DFT results

Al₄P₃As (space group P4̄m2, tetragonal), ε_[100] = -1.6%, uniaxial; revTPSS; volume: 21.0 Å³ per atom
TiNbSi₄ (space group C2/m, monoclinic); HSE06; theoretical band gap: 0.00 eV
BiSc₃SbTe (space group C2/c, monoclinic); PET-OMat-S (machine-learned potential); shear modulus (Hill average): 30.01 GPa; Young's modulus (Hill average): 76.91 GPa; highest zone-centre vibration of the computed cell: 205.5 cm⁻¹; energy of mixing from Sc3Sb2Te and Sc3Bi2Te in the Immm structure: 0.151 meV/atom; Poisson's ratio (Hill average): 0.281; longitudinal speed of sound in a polycrystal: 3.968 km/s
AgIn3As2Se2 (space group P-4m2); PBEsol; shear modulus (Hill average): 19.17 GPa; Young's modulus (Hill average): 51.48 GPa; elastic constant C11: 87.53 GPa; elastic constant C12: 31.13 GPa; elastic constant C13: 46.11 GPa; elastic constant C33: 70.51 GPa
Sc₃SbBi₂ (space group P3̄m1, trigonal), lattice parameters set to Y₃SbBi₂ values; r2SCAN; density of states within about 0.2 eV of the Fermi level: 0.155 states/eV per atom
HfSnSSe3 (space group P3m1), at 2 GPa; CAM-B3LYP; theoretical band gap: 3.44 eV
MoW₃S₃Se₅ (space group P3m1, trigonal), +1% equibiaxial strain in (0001); GFN1-xTB (tight binding) (remark: doubtful: it relaxed to a cell whose proportions differ from the given one's by over 8%); volume: 18.6 Å³ per atom
AuPS₂ (space group Pm, monoclinic), -1% equibiaxial strain in (100); rev-vdW-DF2; energy relative to the unstrained cell: 1.662 meV/atom; mean in-plane stress, positive in tension: -1.204 GPa
dicobalt carbide (space group Pnnm, orthorhombic), ε_[100] = +1.2%, uniaxial; MACE-MPA-0 (machine-learned potential); energy relative to the unstrained cell: 0.619 meV/atom; uniaxial stress, positive in tension: 1.790 GPa
Mg₂K₂Si₂O₇ (space group P3̄1m, trigonal); HSE06; theoretical smallest direct gap: 7.017 eV
CaSr₃O₄ (space group Pm3̄m, cubic), ε_[001] = -0.5%, uniaxial; PET-OMat-S (machine-learned potential); volume: 16.8 Å³ per atom
NbW2AlN4 (space group P3m1); PET-OMat-S (machine-learned potential) (remark: without LO-TO splitting); highest zone-center phonon frequency: 807 cm⁻¹
LiRbTeO₄ (space group I4̄, tetragonal); PET-OMat-S+D3(BJ) (machine-learned potential) (remark: without LO-TO splitting); highest zone-center phonon frequency: 768 cm⁻¹
PdTe2 (space group P-3m1), -2.25% uniaxial strain along [0001], other dimensions held; PBEsol; density of states within about 0.2 eV of the Fermi level: 0.484 states/eV per atom; mean Fermi velocity: 6.849 10⁵ m/s; energy relative to the unstrained cell: 3.317 meV/atom; uniaxial stress, positive in tension: -1.970 GPa
CuCd2GaS4 (space group I-4); HSE06; theoretical band gap: 1.84 eV
Bi2OSe2 (space group Cmc21); r2SCAN; static dielectric constant: 74.7